When a (100) slab of In₄Sn intermetallic (P4/nbm, no. 125) (t_film = 12.9 Å) is calculated with PBEsol, the workfunction is 4.08 eV.